According to r2SCAN, Nb2Co2Pd (space group P4/mbm) has a 450 nm reflectance of 57 %, a 550 nm reflectance of 54 %, a 633 nm reflectance of 55 % and a 650 nm reflectance of 55 %.

At the r2SCAN level, YTi$_4$Ir$_5$ (space group P4/mmm) shows a 450 nm reflectance of 51 %, a 550 nm reflectance of 48 %, a 633 nm reflectance of 51 % and a 650 nm reflectance of 51 %.